Calculations on Magnéli phase V₈O₁₅ with GGA-PBEsol yield a density of states within about 0.4 eV of the Fermi level of 0.539 states/eV per atom, a spin polarisation near the Fermi level of 72.47 % and a largest spin moment on one atom of 1.092 μB. Calculations on ordered PtSe₁.₂Te₀.₈ [P3̄m1] (+1.5% uniaxial strain along [1-100]) with SOGGA yield a density of states within about 0.4 eV of the Fermi level of 0.374 states/eV per atom. Calculations on TiNb2WCo2 [I4mm] (+3% biaxial strain in the (001) plane, other dimensions held) with HISS yield a density of states within about 0.4 eV of the Fermi level of 0.600 states/eV per atom, an energy relative to the unstrained cell of 42.78 meV/atom and a mean in-plane stress, positive in tension of 14.65 GPa. Calculations on Ti3AlC2 [P63/mmc] (+3% shear strain between [1-100] and [0001]) with HSE06 hybrid DFT yield a density of states within about 0.4 eV of the Fermi level of 0.225 states/eV per atom, an energy relative to the unstrained cell of 4.868 meV/atom and a shear stress of 4.108 GPa. With SCAN+rVV10, we obtain for Nb₆PdGa [R3̄] a density of states within about 0.4 eV of the Fermi level of 1.162 states/eV per atom. Calculations on C₆H₁₂AgN₂O₈ [P1̄] (+2.4% biaxial strain in the (001) plane) with OFR2 yield a density of states within about 0.4 eV of the Fermi level of 0.097 states/eV per atom. With GGA-PBEsol, we obtain for Ag2Sb2MnS6 [C2/m] a density of states within about 0.4 eV of the Fermi level of 0.338 states/eV per atom, a spin polarisation near the Fermi level of 41.25 % and a largest spin moment on one atom of 3.143 μB. With DFT-LDA, we obtain for Cs₂FeF₆ [P3̄m1] (no spin) a density of states within about 0.4 eV of the Fermi level of 0.925 states/eV per atom. Calculations on Mn₃NiAl₄ [Pmmm] with r2SCAN meta-GGA yield a density of states within about 0.4 eV of the Fermi level of 0.438 states/eV per atom, a spin polarisation near the Fermi level of -22.29 % and a largest spin moment on one atom of 3.240 μB. With TM, we obtain for Y₃InN₂ [P6₃/mmc] a density of states within about 0.4 eV of the Fermi level of 0.372 states/eV per atom. With r2SCAN meta-GGA, we obtain for PbScAuSe₃ [P2₁/m] (on the lattice of BaScAuSe3) a density of states within about 0.4 eV of the Fermi level of 0.160 states/eV per atom. With GGA-PBEsol, we obtain for mu-Nb₇Co₆ (at 4 GPa) a density of states within about 0.4 eV of the Fermi level of 1.046 states/eV per atom.